Calculated properties

crystal	symmetry	functional	equilibrium volume predicted by a machine-learned interatomic potential [A^3/atom]	ML-potential formation energy at its own relaxed geometry [eV per atom]	ML-potential energy above competing phases at the potential's own optimised structure [meV per atom]
Ti2V7C6	R-3	a learned potential, which relaxed it where DFT didn't	10.52	-0.554	68
Mn2P	P4/nmm	a learned potential, which relaxed it where DFT didn't	12.47	-0.476	62
LiMn2FeF8	P2	the learned potential PET-OMATPES, at its own relaxed structure and not DFT's	11.60	-2.872	5
CaEuBe3O5	P3	the learned potential PET-OMATPES, at its own relaxed structure and not DFT's	11.85	-2.959	94
VCo3B4	Pmn21	a learned potential, which relaxed it where DFT didn't	8.03	-0.419	59
Ti8Ni9Be2	P-6m2	the learned potential PET-OMATPES, at its own relaxed structure and not DFT's	12.45	-0.384	21
KLaTcO4	P4/nmm	a learned potential, which relaxed it where DFT didn't	14.53	-2.406	4
Li3SbS4	Fdd2	a learned potential, which relaxed it where DFT didn't	20.69	-0.956	67
Y2Mn2O5	C2/m	a learned potential, which relaxed it where DFT didn't	13.13	-2.945	179
RbAl2NbO6	P-31m	a learned potential, which relaxed it where DFT didn't	15.07	-2.929	178
HoCu2Zn4	I4/mmm	the learned potential PET-OMat, at its own relaxed structure and not DFT's	15.47	-0.237	44
KNaO	P-1	a learned potential, which relaxed it where DFT didn't	18.13	-1.264	46